Crystal  Symmetry  Functional  Orbital moments (spins along c, Cr) [μB]  Orbital moments (spins along a, Cr) [μB]
tetragonal CrAl3  I4/mmm  r2SCAN+SOC  -0.007  -0.006